DFT results

1. Sr2MgAu4In3 (C222), Pt_Au (site 1 of 3), 1 of 12 replaced: mBEEF (remark: doubtful: it includes the strain energy of another functional's geometry) substitution energy -0.17 eV
2. MgC2 (P42/mnm), Ru_Mg, 1 of 16 replaced: PET-OMat-S (machine-learned potential) substitution energy 2.43 eV
3. Ge5Si2C (Cmm2), As substituting for C, 1 in 4: r2SCAN meta-GGA substitution energy -1.92 eV
4. orthorhombic PtSi, Zr_Pt, 1 of 16 replaced: PET-OMat-S (machine-learned potential) substitution energy 0.70 eV